Task: estimate the RPBE-D3//r2SCAN+rVV10 result for SiCl4 adsorbed on H-terminated Si(100)-(2×1) with one H per dimer atom (molecularly adsorbed at 0.85 per nm²) (remark: not checked against measurements).
Answer: adsorption energy (negative if bound) -0.29 eV

Q: What does r2SCAN+rVV10//rev-vdW-DF2 give for atomic H adsorbed on Ni/Si-terminated NiSi(111) precovered with 0.6 iPr-dad per nm² (1.54 nm² cell, iPr-dad: 1,4-diisopropyl-1,4-diazabutadiene) (remark: the same calculation in rev-vdW-DF2 missed its lab check on clean surfaces; the clean surface's cell may differ in width)?
A: The change in adsorption energy from the clean surface (positive if weaker) is -0.02 eV.